Calculated properties

Q: What does r²SCAN+rVV10 give for a Mg atom (in C5H5Mg; bonded to 5 C, and to 3 Cu of the surface) of reacted MgCp2 (split into C5H5Mg (on Cu) and C5H5 (on Cu)) on adsorbate-free Cu (111) facet (coverage 1.14 per nm²) (remark: other products may be lower)?
A: The length of the shortest magnesium–carbon bond is 2.33 angstrom, the maximum Mg–C bond length is 2.34 angstrom, the shortest Mg–Cu_surf bond distance is 2.61 angstrom, the maximum bond length r_max(Mg–Cu_surf) is 2.69 angstrom and the height above the topmost non-hydrogen atom of the adsorbate-free surface is 2.2 angstrom.

Task: estimate the r²SCAN+rVV10 result for a Mg atom (in C5H5Mg; bonded to 5 C, and to 2 O of the surface) of the adsorbed product of the step O-H* + MgCp2 → O-Mg(C5H5)* + CpH on α-cristobalite SiO2(101) with 4.9 Q³ silanols/nm² (coverage 0.61 per nm²) (remark: the product may have lower forms).
Answer: length of the shortest magnesium–carbon bond 2.32 angstrom, maximum Mg–C bond length 2.34 angstrom, shortest Mg–O_surf bond distance 1.90 angstrom, maximum bond length r_max(Mg–O_surf) 2.09 angstrom and height above the topmost non-hydrogen atom of the adsorbate-free surface 0.9 angstrom